DFT results

Task: estimate the ωB97M-V//ωB97X-D3(BJ) result for electron-impact ion-pair formation from gas-phase RuFCl giving RuF⁺ and Cl⁻ (remark: not checked against measurements).
Answer: thermochemical onset at 0 K 8.84 eV

Q: What does r2SCAN + T-matrix and Boltzmann transport give for S on O's site in β-Ga2O3 [C2/m] (threefold (two octahedral Ga neighbors) O site, neutral, 1e20 defects/cm³, averaged over directions) (remark: this method missed its lab check)?
A: The 300 K lattice thermal conductivity with phonon MFPs boundary-limited to 20 nm is 5.70 W/(m K), the 300 K lattice thermal conductivity with phonon MFPs boundary-limited to 100 nm is 9.31 W/(m K) and the 300 K lattice thermal conductivity with phonon MFPs boundary-limited to 1000 nm is 14.3 W/(m K).

Q: What does rev-vdW-DF2 give for the reaction Ti(NH3)F3* → Ti(NH2)(HF)F2* on N/Ti-terminated TiN(100) (remark: this method puts whole depositions too far uphill)?
A: The reaction energy with each species adsorbed separately is 1.37 eV.

Task: estimate the PBE0-D3(BJ) result for the gas-phase reaction Pt(acac)2 + H2 → PtH(acac) + Hacac (acac: acetylacetonato) (remark: not checked against measurements).
Answer: enthalpy of reaction at 298 K 160.4 kJ mol⁻¹ and reaction entropy change at 298 K, 1 bar 107 J/(mol K)

Q: What does scalar-relativistic r2SCAN give for the Ge–Rb pair (neutral atoms, isolated) (lowest state found, E_int/Vnn, with Vnn the nuclear repulsion energy) (remark: not checked against measurements)?
A: The screening function of the repulsive pair potential at 2.2 Å is 0.000175, the screening function of the repulsive pair potential at 2.4 Å is -1.96e-05 and the screening function of the repulsive pair potential at 2.6 Å is -0.000153.

Task: estimate the transition-state theory on rev-vdW-DF2//r2SCAN+rVV10 result for the reaction C3H7Si* → C3H7* + Si* at a full inhibitor layer of trichloro(propyl)silane (bound by Si(nPr)Cl3 → SiC3H7* + 3 Cl*; 2.0 per nm²) on clean (110) facet of Mo (simulation cell cross-section 1.54 nm²) (remark: r2SCAN+rVV10 missed its lab check on layers' densities and losses; other bonds change too; the products may lie far above their lowest places).
Answer: log10 of the reverse rate constant in s⁻¹ at 250 °C 9.0

Q: What does ωB97M-V/SMD//B3LYP-D4 give for the aqueous cleavage of the Si-O bond of Si(OSiH3)F2-OSiH3 (a cluster model of SiO2) by HF with acetic acid (3 further explicit waters, etchant at 1 mol/L, its parts already together, an alternative to the lowest path found, associative path) (remark: this method missed its lab check)?
A: The effective activation Gibbs energy at 25 °C (maximum rise above the lowest preceding minimum, reactants included) is 40.8 kJ mol⁻¹.

Task: estimate the ωB97X-D3(BJ) result for gaseous CrBr4⁺ (doublet, cation of: chromium tetrabromide) (remark: a ground state's spin is unsure).
Answer: zero-point energy 0.130 eV, lowest vibrational frequency in the harmonic approximation 79 1/cm and highest harmonic vibrational frequency 466 1/cm

Task: estimate the HSE06 on r2SCAN+rVV10 geometries result for AlN with 8.33% cation-site La doping in the layered-hexagonal (h-BN-type) phase, layers held planar (εxx = εyy = +2% referred to the wurtzite phase's (0001) plane, one SQS realization, Al₄₄La₄N₄₈) (remark: this method missed its lab check).
Answer: theoretical band gap (counting any defect levels) 3.54 eV

Task: estimate the LAK on r2SCAN geometries result for an O atom (bonded to 1 In, 1 Ga and 2 Zn; 2.62 Å from the defect) at an O vacancy (charge 0; the missing O was bonded to 2 Ga and 1 Zn; nearest metals Ga at 1.4 Å, Zn at 1.4 Å, Ga at 2.1 Å, Zn at 3.5 Å and Zn at 3.6 Å) in a-InGaZnO₄ model prepared by cooling at 3 K/ps (remark: such values missed their lab check; a learned potential made the glass).
Answer: ¹⁷O quadrupolar coupling constant C_Q -3.34 MHz

Task: estimate the r2SCAN+rVV10 result for Ba-substituted polar orthorhombic ZrO₂ with Ba on 3.12% of cation sites and 1.56% of the O sites vacant to compensate it ((001) thin film, in-plane biaxial strain +2%, one Zr₃₁BaO₆₃ quasirandom supercell, homogeneous ferroelectric switching along the polar/spacer layer-exchange path).
Answer: V/N_cation at the transition state 35.43 Å3 and theoretical band gap (at the transition state) 4.06 eV

Task: estimate the HSE06 on r2SCAN geometries result for borosilicate glass with 4 B per 15 Si and one extra In atom (charge state q = 0, lowest-energy site per supercell, averaged over supercells) (remark: not checked against measurements; the glass is a bond-switching model).
Answer: incorporation energy relative to an isolated In atom -0.08 eV